Simulation summary

compound & system & theory & remark & result \\
\hline
amorphous-phase InGaZnO4 & O vacancy (charge +1; the missing O was bonded to 2 Ga and 2 Zn; nearest metals Ga at 1.6 Å, Zn at 1.9 Å, Zn at 2.4 Å, Ga at 2.4 Å and Zn at 3.5 Å) & HSE06 & not checked against measurements; a learned potential made the glass & energy of charge state q minus the mean energy of states q−1 and q+1 (q is never stable when positive) 1.37 eV \\
amorphous SiO2 with 4.1 OH per nm² & reaction O-H* + HfI4 → O-HfI3* + HI at a full inhibitor layer of butylphosphonic acid (bound by BuPO3H2 + OH* → PC4H10O3* + H2O; 3.4 per nm²), 1.45 nm² cell, gas at 10 Pa & transition-state theory on ωB97M-V//r²SCAN+rVV10 & not checked against measurements; an unconfirmed saddle; one patch of a glass that a learned potential made; the slab has a lower form; with estimated vibrations & log k (base 10, k in s⁻¹) for the surface reaction from the adsorbed state at 250 °C -13.3 \\
monoclinic hafnium oxide & aluminum-on-hafnium substitution neighboring an interstitial fluorine atom (Al_Hf–F_i), charge -1, spin 1/2, about C1 symmetry, nucleus: Hf with 7 O at 2.06 to 2.36 Å and 1 F at 2.20 Å, 2.24 Å from the atom with the most spin & r²SCAN on HSE06 geometries & this charge is never the stable one; the isotropic part lacks core polarization & isotropic component of the ¹⁷⁷Hf hyperfine tensor -12.4 MHz; dipolar ¹⁷⁷Hf hyperfine coupling constant T (A∥ = a_iso + 2T) 0.55 MHz \\
clean Mo(110) & bis(ethylcyclopentadienyl)ruthenium adsorbed on a full inhibitor layer of (dimethylamino)trimethylsilane (bound by SiMe3(NMe2) → SiC5H14N* + ½ H2; 2.0 per nm²), supercell area of 1.54 nm² & rev-vdW-DF2//r²SCAN+rVV10 & not checked against measurements; the adsorbed precursor has a lower state, perhaps behind a barrier & molecular adsorption energy, E(surface + molecule) − E(surface) − E(molecule) -0.67 eV \\
dissociation of adsorbed cyclo[C(CH(CH3)2)CHCHC(CH3)(O)CHCH] into cyclo[C(CH(CH3)2)CHCC(CH3)(O)CHCH]* and H* on Ru(10-15) & - & harmonic transition-state theory on RPBE//rev-vdW-DF2 & - & lg(k_fwd/s⁻¹) at 200 °C 2.8; lg(k_fwd/s⁻¹) at 300 °C 4.5; lg(k_fwd/s⁻¹) at 400 °C 5.6; log10 of the reverse rate constant in s⁻¹ at 300 °C, per site at unit coverages 6.1 \\